Simulation summary

formula & space group & case & theory & remark & quadrupole coupling constant CQ(²⁷Al) [MHz] & spin density integrated over the atom's Voronoi cell [electrons] \\
\hline
wurtzite AlN & P63mc, no. 186 & Mo_Al, charge 0, spin 1/2, about Cs symmetry, nucleus: Al with 4 N at 1.87 to 1.91 Å, 2.84 Å from the atom with the most spin, mean of 2 alike & DD-PBE0 on HSE06 geometries & the ground state is unsure & -3.51 & 0.009 \\
alpha-Al2O3 & - & Re_Al, charge +2, spin 1, about C1 symmetry, nucleus: Al with 6 O at 1.84 to 1.96 Å, 3.33 Å from the atom with the most spin, the lower in axial coupling's size of 2 such & r²SCAN on HSE06 geometries & - & -1.54 & 0.005 \\